compound, space group, method, remark, formation energy from the elements [eV per atom]
V3Ru4Ni, I4/mmm, r2SCAN, -, -0.26
Sr4Sb2O, No. 107, SCAN+rVV10, doubtful: it includes the strain energy of another functional's geometry, -1.78
HfPtPd2, P4/mmm, PBEsol, -, -0.97
FeCo6Ni2, Immm, PBEsol, -, 0.02
intermetallic Ca5Ag, No. 123, PBEsol, -, -0.10
K2NH5, No. 8, r2SCAN, -, -0.29
Ti5Co3Al2, P4/mmm, PET-OMat-S (machine-learned potential), -, -0.38
Ta2Te2Se, Pm, r2SCAN, -, -0.51
Al2Ga3N3As2, No. 5, r²SCAN+D3(BJ), doubtful: it includes the strain energy of another functional's geometry, -0.58
h-ScRuSi, -, OFR2, doubtful: it includes the strain energy of another functional's geometry, -0.91
Nb5GaSn2, C2/c, r2SCAN, -, -0.31
niobium molybdenum arsenide (NbMoAs2), No. 7, HSE06, -, -0.56
mercury zinc telluride (Hg2ZnTe3), No. 156, OFR2, doubtful: it includes the strain energy of another functional's geometry, -0.25
Zn3Cd3S4Se2, No. 1, HSE06, -, -0.80
YLuN2, P-3m1, SCAN, doubtful: it includes the strain energy of another functional's geometry, -2.01
Sr3Pd6Sn3As2P, No. 42, PBEsol, -, -0.77
Bi2Si3O9, P63/m, HSE06, doubtful: it includes the strain energy of another functional's geometry, -2.37
scandium tantalum niobium oxide (Sc2TaNbO8), No. 71, PBEsol, -, -3.19
yttrium rhodium silicide (Y2Rh3Si), No. 194, HSE06, doubtful: it includes the strain energy of another functional's geometry, -1.11
chromium tantalum carbide (CrTaC2), No. 123, LDA, doubtful: it includes the strain energy of another functional's geometry, -0.14
zirconium vanadium oxide (ZrVO4), No. 12, r²SCAN+D3(BJ), -, -3.12
TaHf2S4TeSe, No. 8, r²SCAN+rVV10, -, -1.29
Zn3V2O8, Cmce, optB86b-vdW, doubtful: it includes the strain energy of another functional's geometry, -2.10
KAlSTe, No. 24, PBEsol+D3(BJ), doubtful: it relaxed to a cell whose proportions differ from the given one's by over 8%, -1.04